Calculated properties

Q: What does DFT-PBE give for FeCoB (#46) ((001)-plane biaxial strain: -1%)?
A: The computed E_g is 0.0 eV.